Computed values

| formula | method | remark | standard deviation over sites of the filled Kohn-Sham level of H (charge -1) [eV] |
|---|---|---|---|
| amorphous indium gallium oxide (In:Ga = 1:2 in atomic ratio) with interstitial hydrogen | DD-PBE0 | a learned potential made the glass; leaves out levels buried in the valence band | 0.19 |